DFT results

Formula  Symmetry  Functional  Computed band gap with SOC [eV]
Cu1 Ge4 Hf2  No. 63  r2SCAN  0.00